{"formula": "Pt2Sn(001) slab", "sg": "I4/mmm", "xc": "r2SCAN meta-GGA", "work function Φ [eV]": 4.69}
{"formula": "Y3Pd4Ga7(112) slab", "sg": "C2/m", "xc": "r²SCAN+rVV10", "work function Φ [eV]": 4.09}